Simulation summary

* monoclinic HfO2 (P21/c), C on O's site next to La on Hf's site, charge +2, spin 1/2, on the O site with 3 Hf at a mean 2.08 Å, about C1 symmetry, nucleus: La with 7 O at 2.23 to 2.90 Å, part of the defect, 3.22 Å from the atom with the most spin: DD-PBE0 on HSE06 geometries Voronoi spin population of the atom 0.012 electrons
* 4H-CSi, defect pair of a Si antisite on the C site and a substitutional vanadium impurity at the Si site, 4H polytype, charge +2, spin 1/2, on the hexagonal site of C and the hexagonal site of Si, about Cs symmetry, nucleus: Si with 4 C at 1.82 to 1.95 Å and 1 V at 2.42 Å, 2.42 Å from the atom with the most spin, mean of 2 alike: r2SCAN on HSE06 geometries Voronoi spin population of the atom 0.010 electrons